{"compound": "NaSe", "space_group": "P-62m", "method": "PBEsol+D3", "remark": "doubtful: it includes the strain energy of another functional's geometry", "enthalpy of formation [eV atom⁻¹]": -0.82, "observed": "formation enthalpy -194.2 kJ/mol"}
{"compound": "Y5N4", "space_group": "R-3m", "method": "optB88-vdW", "remark": "doubtful: it includes the strain energy of another functional's geometry", "enthalpy of formation [eV atom⁻¹]": -1.82}
{"compound": "RuGaGe", "space_group": "F-43m", "method": "r²SCAN", "enthalpy of formation [eV atom⁻¹]": -0.07}
{"compound": "AuCN", "space_group": "P6mm", "method": "MS-PBEl", "remark": "doubtful: it includes the strain energy of another functional's geometry", "enthalpy of formation [eV atom⁻¹]": 0.44}
{"compound": "La2CuAu", "space_group": "Amm2", "method": "vdW-DF-C09", "remark": "doubtful: it includes the strain energy of another functional's geometry", "enthalpy of formation [eV atom⁻¹]": -0.41}
{"compound": "AgHfNbO5", "space_group": "C2/c", "method": "optB88-vdW", "remark": "doubtful: it includes the strain energy of another functional's geometry", "enthalpy of formation [eV atom⁻¹]": -2.70}
{"compound": "Ta5Ru3", "space_group": "Cmmm", "method": "SCAN", "enthalpy of formation [eV atom⁻¹]": -0.37}
{"compound": "CaF2", "space_group": "Fm-3m", "system": "initial space group: Immm", "method": "PBEsol+D3", "enthalpy of formation [eV atom⁻¹]": -4.30, "observed": "formation enthalpy -1215 kJ/mol (fluorite, 298 K)"}
{"compound": "Ba2SeH2", "space_group": "P-3m1", "method": "HSE", "enthalpy of formation [eV atom⁻¹]": -1.25}
{"compound": "MoVSi", "space_group": "P4/nmm", "method": "r²SCAN", "enthalpy of formation [eV atom⁻¹]": -0.41}
{"compound": "Cu3Al", "space_group": "I4/mmm", "method": "HSE", "enthalpy of formation [eV atom⁻¹]": -0.19, "observed": "Cu3Al (phase not stated): formation enthalpy -16.8 kcal/mol (298 K)"}
{"compound": "CaRhNiGa2", "space_group": "I-4m2", "method": "r²SCAN", "enthalpy of formation [eV atom⁻¹]": -0.61}
{"compound": "SrAuAs", "space_group": "P-6m2", "method": "r²SCAN", "enthalpy of formation [eV atom⁻¹]": -1.04}
{"compound": "MnNi3S4", "space_group": "P-43m", "method": "LAK", "remark": "doubtful: it includes the strain energy of another functional's geometry", "enthalpy of formation [eV atom⁻¹]": -0.46}
{"compound": "ZrRh2Ga", "space_group": "I4/mmm", "method": "LAK", "enthalpy of formation [eV atom⁻¹]": -0.93}
{"compound": "Al4SnAs2Se", "space_group": "I-42m", "method": "r²SCAN", "enthalpy of formation [eV atom⁻¹]": -0.45}
{"compound": "ReB3", "space_group": "R-3m", "method": "RPA@r²SCAN", "enthalpy of formation [eV atom⁻¹]": -0.07}
{"compound": "ordered In0.5Ga0.5At3", "space_group": "C2", "method": "DFT-LDA", "enthalpy of formation [eV atom⁻¹]": -0.48}
{"compound": "Nb2AuC", "space_group": "R3m", "method": "optPBE-vdW", "enthalpy of formation [eV atom⁻¹]": -0.45}
{"compound": "Sc4HfZrCo6", "space_group": "I4/mmm", "method": "vdW-DF2", "remark": "doubtful: it includes the strain energy of another functional's geometry", "enthalpy of formation [eV atom⁻¹]": -0.47}
{"compound": "Sc3NbO", "space_group": "Pm-3m", "method": "HSE", "remark": "doubtful: it includes the strain energy of another functional's geometry", "enthalpy of formation [eV atom⁻¹]": -1.10}
{"compound": "Co4HfV3", "space_group": "Im-3m", "method": "TPSS", "remark": "doubtful: it includes the strain energy of another functional's geometry", "enthalpy of formation [eV atom⁻¹]": -0.13}
{"compound": "Bi3S3O2", "space_group": "I4/mmm", "method": "r²SCAN+D3(BJ)", "enthalpy of formation [eV atom⁻¹]": -0.87}
{"compound": "CsCaCuSe2", "space_group": "Cmme", "method": "DFT-LDA", "remark": "doubtful: it includes the strain energy of another functional's geometry", "enthalpy of formation [eV atom⁻¹]": -1.10}